DFT results

r²SCAN gives orthorhombic RbGd2CuSeS3 (#63) an energy offset ΔE to the next same-spin valence band of 0.07 eV.
r²SCAN gives cubic intermetallic YbCd (#221) a 5d orbital population per Yb atom (occupied states) of 2.2, an occupied Yb 5d band centre relative to EF of -2.04 eV, a 4f orbital population per Yb atom (occupied states) of 13.8, an occupied Yb 4f band centre relative to EF of -0.34 eV, a 4d orbital population per Cd atom (occupied states) of 9.9 and an occupied Cd 4d band centre relative to EF of -9.01 eV.
r2SCAN shifted to the HSE06 gap predicts that CsFeAlH6 (P312) has a n∞ of 1.93, an electronic part of the relative permittivity (εel) of 3.72, a 589 nm refractive index of 1.99, a double refraction at long wavelengths of 0.084, a Δn at 589 nm of 0.103 and a constringence of 18.
r²SCAN gives monoclinic Sc3InSe (scandium indium selenide) (#11) a shear modulus G of 35.9 GPa, an elastic modulus of 92.5 GPa, a transverse contraction ratio of 0.29, a mass per unit volume of 4.92 g cm⁻³, a modulus of hydrostatic compression of 72.4 GPa and an A^U of 0.90.
r2SCAN+rVV10 gives CuPd2F11 (Ibam) an average atomic basin volume of copper from Bader analysis of 12.3 Å3, an average atomic basin volume of palladium from Bader analysis of 10.3 Å3 and an average atomic basin volume of fluorine from Bader analysis of 14.8 Å3.
r2SCAN+U gives monoclinic Fe2InO4 (iron indium oxide) (#12) a normalized volume derivative of the magnetic moment, (V/M)(dM/dV) of 0.08 and a modulus of hydrostatic compression of 171 GPa.
r2SCAN+U+rVV10 gives cubic Tl2CrI6 (thallium chromium iodide) (#225) a Cr spin moment magnitude (with SOC) of 3.11 Bohr magnetons.
r2SCAN+rVV10 gives KTlHfTe3 (P21/m) a 5s orbital population per Te atom (occupied states) of 1.7, an occupied Te 5s band centre relative to the VBM of -10.94 eV, a 5p orbital population per Te atom (occupied states) of 4.6 and an occupied Te 5p band centre relative to the VBM of -2.43 eV.